DFT results

clean MgO(100) surface, surface Mg atom (bonded to 5 O; 2.2 Å below the adsorbate-free surface's top heavy atom) beside intact adsorbed SiHCl3, surface concentration Γ = 0.71 nm⁻² | HSE06 ΔSCF on r2SCAN+rVV10 geometries (remark: its lab check passed, but had no case like this; a bond of the surface opens) | ΔE$_{B}$(Mg 2p3/2) relative to the substrate line: 0.48 eV